First-principles data

Crystal	Symmetry	Functional	Width of the hyperbolic region [eV]	Interband ε$_{2}$ averaged over 800–2500 nm
CaLaTeSe	R3m	r2SCAN+rVV10	0.00	4.1
WNi$_{2}$Cu	P4/mmm	DFT-r2SCAN	0.00	52
Pt2Ga2Bi	I4/mmm	DFT-r2SCAN	0.00	41
La$_{8}$PtCu$_{2}$	C2/m	DFT-r2SCAN	0.00	52
YbPdGa$_{2}$	Cmcm	DFT-r2SCAN	0.00	42
Dy$_{2}$NiSn$_{6}$	Cmmm	DFT-r2SCAN	0.00	38
orthorhombic Al1 Pd2 Pr1	Pnma	DFT-r2SCAN	0.00	38
Y$_{6}$Sb$_{3}$As$_{2}$Te	C2/m	r2SCAN+rVV10	0.00	2.8